Simulation summary

When tetragonal CuCr2O4 in I4_1/amd, no. 141 (start: r²SCAN+U) is calculated with spin-polarised G0W0 from r2SCAN+U (with r2SCAN+U's spin-orbit coupling added), the lowest unoccupied d level relative to the conduction band minimum from G₀W₀ on top of r²SCAN+U including spin-orbit coupling is 0.00 eV.